compound	symmetry	system	expt.	theory	remark	ionization potential [eV]
ordered Mg$_{0.5}$Zn$_{0.5}$O(11-20) surface	P3m1	t$_{film}$ = 9.9 Å	-	GGA-PBE	-	5.8
BiSbSe$_{2}$Te	R-3m	2D slab, 1-layer-thick film	-	TPSS	-	5.7
wurtzite cadmium telluride(10-10) surface	P6$_{3}$mc	t$_{film}$ = 16.2 Å	CdTe (F-43m): ionisation energy = 5.78 eV	revPBE	-	5.2
tetragonal rutile tin dioxide(001) surface	-	t$_{film}$ = 6.5 Å	SnO2 (P42/mnm): ionisation energy = 8.6 eV	HSE06	-	8.1
AlIn$_{2}$N$_{3}$(010) surface	Imm2	t$_{film}$ = 15.2 Å	-	GGA-PBE	-	5.1
2H-gallium antimonide(10-10) surface	-	t$_{film}$ = 7.5 Å	GaSb (F-43m): ionisation energy = 4.71 eV (photothreshold)	GGA-PBEsol	-	4.6
cubic strontium fluoride(110) surface	-	t$_{film}$ = 10.4 Å	SrF2 (Fm-3m): ionisation energy = 10.96 eV (printed as work function, counted from valence band top)	PW91	-	6.5
ordered SnSe$_{0.5}$S$_{1.5}$	-	neutral Sn-on-Se antisite in a sheet, 36-atom supercell	-	LDA	doubtful	5.7
magnesium metasilicate(001) surface	C2/m	t$_{film}$ = 22.1 Å	-	revPBE	-	5.8
AlGaO$_{3}$	R3m	2D slab, 1-layer-thick film	-	LDA+SOC	doubtful	8.7
HfNbO4(0 1 0) surface	Pmmn, #59	7.2 Å film	-	r²SCAN	-	3.2
silicon(110) surface	Ia-3	H-capped slab of thickness 14.1 Å	-	HSE06	-	4.6
ordered AlP$_{0.4}$As$_{0.6}$(100) surface	I-4m2	t$_{film}$ = 5.9 Å	-	LDA	-	5.5
Pb$_{4}$Se$_{3}$SnTe$_{2}$(11-20) surface	R3m	t$_{film}$ = 4.5 Å	-	GGA-PBE	-	4.8
ε-gallium telluride	-	2D slab, 1-layer-thick film	GaTe (C2/m): ionisation energy = 4.95 eV	HSE06@PBE	-	5.6
GaInO$_{3}$(0001) surface	R-3	t$_{film}$ = 18.8 Å	-	PBE0@PBE	-	7.9
LaSO	Cmce	(110) surface, 8.0 Å film	-	HSE06+D3(BJ)	-	4.3
germanium-I(111) surface	-	H-capped slab of thickness 10.0 Å	-	HSE06	-	4.9
ordered Hf$_{0.75}$Ti$_{0.25}$O$_{2}$(010) surface	Immm	t$_{film}$ = 10.1 Å	-	GGA-PBEsol	-	7.3
magnesium tin nitride(11-20) surface	R3m	t$_{film}$ = 5.1 Å	-	GGA-PBE	-	4.6
ordered In$_{0.5}$Ga$_{0.5}$Se$_{0.5}$Te$_{0.5}$	R3m	2D slab, 2 layers thick	-	PBE+D3	doubtful	4.8
ordered Sn$_{0.5}$Ge$_{0.5}$O$_{2}$(010) surface	Cmmm	t$_{film}$ = 13.3 Å	-	SCAN	-	7.8
α-cristobalite GeO2	P41212	(001) surface, 11.0 Å film	-	LDA	-	8.1
AgKS$_{4}$Sb$_{2}$(100) surface	C2	t$_{film}$ = 17.1 Å	-	GGA-PBEsol	-	4.9